DFT results

AgPbZn2(AsO4)3 (space group C2/c)
functional: DFT-r2SCAN
theoretical electronic band gap: 0.30 eV

GaAg$_{2}$BSe$_{4}$(102) slab (space group I$\bar{4}$, tetragonal)
functional: DFT-r2SCAN
E$_{surf}$: 0.33 J m⁻²

W$_{8}$RuLu$_{15}$O$_{48}$ (space group P2, monoclinic)
functional: DFT-r2SCAN
calculated density: 9.62 g/cm^3
decomposition energy (negative if stable): 32 meV per atom
cohesive energy per atom: 6.92 eV/atom

Al$_{2}$InN$_{3}$ (space group P6$_{1}$, hexagonal)
functional: DFT-r2SCAN
net magnetic moment μ: 0.00 μB per atom

ThHf2S6 (space group P-31m)
functional: DD-RSH-CAM with spin-orbit coupling
theoretical lowest direct band-to-band transition energy minus band gap in DD-RSH-CAM: 0.44 eV

Li3Zn14Ni13Si2O32 (space group C2/m)
functional: r2SCAN+U
calculated density: 6.35 g/cm^3
decomposition energy (negative if stable): 128 meV per atom

V$_{3}$Ca$_{5}$LiO$_{9}$ (space group C2/m, monoclinic)
functional: DFT-HSE06
remark: the magnetic order is undecided
net magnetic moment μ: 0.11 μB per atom

Al$_{3}$GaN$_{4}$ (space group Cm, monoclinic)
functional: DFT-r2SCAN
incompressibility: 208 GPa

OsAs$_{4}$ (space group P2$_{1}$/c, monoclinic)
functional: r2SCAN+rVV10
shear modulus G: 86 GPa
Young's modulus: 212 GPa

Ni6Cu12O (space group P21/m)
functional: DFT-r2SCAN
theoretical electronic band gap: 0.00 eV

Sn$_{2}$Ir(331) slab (space group Fm$\bar{3}$m, cubic)
functional: DFT-r2SCAN
work function φ: 4.53 eV

AlCo$_{7}$ (space group Fm$\bar{3}$m, cubic)
functional: DFT-r2SCAN
atomic volume: 11.1 A^3/atom

Mn$_{2}$Co$_{4}$Cu$_{3}$CsO$_{12}$ (space group C2/m, monoclinic)
functional: r2SCAN+U
theoretical electronic band gap: 1.72 eV

Zr$_{26}$N$_{27}$ (space group Fm$\bar{3}$m, cubic)
functional: DFT-r2SCAN
atomic volume: 12.2 A^3/atom

MgZr3C2N2 (space group I4/mmm)
functional: DFT-r2SCAN
calculated density: 5.90 g/cm^3
decomposition energy (negative if stable): 72 meV per atom
cohesive energy per atom: 6.69 eV/atom
total density of states (TDOS) at E$_{F}$: 0.05 per eV per atom

Ga$_{2}$Ca$_{6}$As$_{2}$Se$_{5}$ (space group R$\bar{3}$m, rhombohedral)
functional: DD-r2SCANH with spin-orbit coupling
E$_{g}$^dir − E$_{g}$ (DD-r2SCANH): 0.03 eV

Co$_{3}$CaAs$_{8}$O$_{16}$ (space group P$\bar{4}$b2, tetragonal), O$_{i}$
functional: r2SCAN+U
binding energy of a single interstitial O atom: 1.09 eV
relaxation volume Ω$_{rel}$ of an interstitial oxygen atom: 2.4 Å³
change in total magnetization of the cell upon insertion of one O atom: 0.00 μB
unsigned volume change induced by one extra oxygen atom: 2.4 Å³

Ti$_{3}$KC$_{2}$O$_{2}$ (space group R$\bar{3}$m, rhombohedral)
functional: DFT-r2SCAN
atomic volume: 11.2 A^3/atom

AgBaPoF (space group P4/nmm, tetragonal)
functional: r2SCAN+rVV10
atomic volume: 25.6 A^3/atom

Zn$_{8}$Cd$_{7}$GdAsTe$_{7}$Se$_{8}$(11$\bar{2}$3) slab (space group R3m, rhombohedral)
functional: DFT-r2SCAN
E$_{surf}$: 0.52 J m⁻²

Mo$_{2}$V$_{2}$O$_{11}$ (space group C2, monoclinic)
functional: r2SCAN+rVV10
formation energy from the elements: -2.26 eV/atom

Hf$_{2}$Rb$_{2}$O$_{5}$ (space group C2/m, monoclinic)
functional: DFT-r2SCAN
shear modulus G: 25 GPa
Young's modulus: 66 GPa

Bi$_{4}$NiMn$_{4}$ (space group P4/mcc, tetragonal)
functional: DFT-r2SCAN
net magnetic moment μ: 0.00 μB per atom

Ba2Sr2Ca2H7Cl4F (space group Pccm), (120) surface
functional: DFT-r2SCAN
E$_{surf}$: 0.49 J m⁻²